* 4H-silicon carbide, tantalum incorporated on the carbon sublattice (Ta$_{\mathrm{C}}$), polytype 4H, C k-site, q = +2, 1 unpaired e⁻, Ta relaxed off-site, carrier scattering excluded, N$_{def}$ = 1E20/cm³, directional avg.: r²SCAN + T-matrix and Boltzmann transport (remark: this method missed its lab check on dopants that give free carriers; the defect's scattering is probably a little low; leaves out scattering by the defect's spin or reorientation) lattice thermal conductivity at 300 K (free paths limited by boundaries to 20 nm) 19.9 W/(m K), lattice thermal conductivity at 300 K (free paths limited by boundaries to 100 nm) 34.5 W/(m K), lattice thermal conductivity at 300 K (free paths limited by boundaries to 1000 nm) 47.8 W/(m K)